DFT results

ZrFeNiSi2 [I-4m2, No. 119], (1 0 0)-oriented surface, 7.4-Å-thick slab; MACE-MPA-0 (machine-learned potential); surface energy: 2.11 J/m²
BaGa2Si2 [Cmcm, No. 63], (1 0 0)-oriented surface, 6.4-Å-thick slab; LDA (remark: doubtful: it includes the strain energy of another functional's geometry); surface energy: 0.90 J/m²
InGaAlN3 [P63mc, No. 186], lead substitutional on indium (PbIn), on 1 of 8 sublattice sites; HSE06; calculated widest gap near the Fermi level: 1.253 eV; calculated gap between filled and empty levels: 0.000 eV
Zr6Al2InN3 [Cmcm, No. 63]; HSEsol; calculated band gap: 0.00 eV
MgAl2Se4, indium substitutional on aluminum (InAl) in a sheet, on 1 of 8 sublattice sites; SevenNet-0+D3(BJ) (machine-learned potential); substitution energy: 0.85 eV
CoCu2Al [R3m, No. 160], (11-20)-oriented surface, 5.2-Å-thick slab; HSE06; net moment: 0.46 μB per atom
CaZn3Ge2 [C2/m, No. 12], (1 0 0)-oriented surface, 7.2-Å-thick slab; r2SCAN; density of states within about 0.2 eV of the Fermi level: 0.262 states/eV per atom
YCu6O8Cl [Fm-3m, No. 225]; LDA; density of states within about 0.4 eV of the Fermi level: 0.470 states/eV per atom
ordered AlAs0.375P0.125Sb0.5 [C2, No. 5]; rSCAN (remark: doubtful); mean electron mass: 0.33 electron masses
ordered In0.5Al0.5P0.5Sb0.5 [Pmc21, No. 26], tin substitutional on antimony (SnSb), on 1 of 8 sublattice sites; LDA (remark: doubtful: it includes the strain energy of another functional's geometry); substitution energy: 0.60 eV
Rh3CoGa4 [P4/mmm, No. 123], neutral vacant cobalt site (VCo), 32-atom simulation cell, with respect to the elemental phases; MACE-MPA-0 (machine-learned potential); defect formation energy: 0.30 eV
NiPtTe10 [C2/m, No. 12]; N12; calculated band gap: 0.00 eV